Computed values

When gaseous MoO2Cl(NMe2)⁻ (doublet, anion of: chloro(dimethylamido)dioxomolybdenum) is calculated with ωB97X-D3(BJ), the θ_max(N–Mo–O) is 109 ° and the θ(O–Mo–O) is 116 °.